monoclinic Ca2PtGeP4 in C2/c, monoclinic by r2SCAN => energy of formation -0.73 eV per atom
BaCoN in P63/mmc by r2SCAN => energy of formation -0.38 eV per atom
rhombohedral MgW3CN4 in R3m, rhombohedral by r2SCAN => bulk modulus 329 GPa
LiSr4CuNi2N4 in Fmmm, (102) surface, no spin by r2SCAN => work function 2.87 eV
monoclinic Sn2WO7 in P21, monoclinic by r2SCAN+rVV10 => energy of formation -2.08 eV per atom
monoclinic CdAlGeAs3 in P21, monoclinic by r2SCAN+rVV10 => net moment 0.00 μB per atom
cubic Y8CoRhPd6Sb8 in F-43m, cubic by r2SCAN+rVV10 => largest atomic moment 1.61 μB, magnetisation 0.03 T, size of the spin polarisation at Fermi level 64 %, lead of parallel spins over the best other order 4 meV per magnetic atom
TiHg2 in P6/mmm by PBEsol+DMFT at 600 K with a fixed double counting => magnetic ions' share of the states at the poorer edge of the gap by DMFT, taken as 0 if there is no gap or a wide band sets it 0.00 %